Calculated properties

tetragonal Sn$_2$CdHgSb$_4$ (#82) by r2SCAN+rVV10 → bulk modulus B$_0$ 45 GPa